Computed values

With PBEsol, we obtain for ordered Cd<sub>0.5</sub>Zn<sub>0.5</sub>S in P3m1 (under an applied pressure of 6 GPa) a theoretical band gap of 1.48 eV.
Calculations on Ta2ReMoP4 in P3m1 with r2SCAN yield a theoretical band gap of 0.00 eV.
With LDA, we obtain for In3Ga5N4As4 in P3m1 (+0.75% uniaxial strain along [1-100]) a theoretical band gap of 0.00 eV.
Calculations on trigonal selenium (under biaxial strain of +0.8% in the (0001) plane) with HSE06@PBE yield a theoretical band gap of 1.09 eV. Measurements on unstrained Se (hexagonal, P3121) find a band gap of 1.74 eV (300 K, direct).